gaseous ReO3(OH), name: hydroxotrioxorhenium; ωB97M-V//ωB97X-D3(BJ); Re 5d share of the extra electron's orbital in the relaxed anion 50 %; O 2p share of the extra electron's orbital in the relaxed anion 36 %; Re 6s share of the extra electron's orbital in the relaxed anion 6 %; root-mean-square radius of the extra electron's orbital in the relaxed anion 1.6 Å
gaseous ReF5, name: rhenium pentafluoride; ωB97M-V//ωB97X-D3(BJ); Re 5d share of the extra electron's orbital in the relaxed anion 66 %; F 2p share of the extra electron's orbital in the relaxed anion 30 %; share of the extra electron's orbital in the relaxed anion that lies outside the free atoms' occupied shells 4 %; root-mean-square radius of the extra electron's orbital in the relaxed anion 1.4 Å
gaseous ReO(OMe), name: methoxooxorhenium; ωB97M-V//ωB97X-D3(BJ); Re 5d share of the extra electron's orbital in the relaxed anion 100 %; root-mean-square radius of the extra electron's orbital in the relaxed anion 1.2 Å